{"formula": "Al₂Hf₃Nb", "sg": "P-3m1, no. 164", "xc": "DFT-r2SCAN", "magnetic moment [μ_B/atom]": 0.00}
{"formula": "CaGa₂La₂", "sg": "P4/mbm, no. 127", "xc": "DFT-r2SCAN", "magnetic moment [μ_B/atom]": 0.21}
{"formula": "LiMn2O2(SO4)2", "sg": "P1", "xc": "r²SCAN+U", "magnetic moment [μ_B/atom]": 0.00}
{"formula": "Cu2VO3(AsO4)", "sg": "Cm", "xc": "r²SCAN+U", "magnetic moment [μ_B/atom]": 0.00}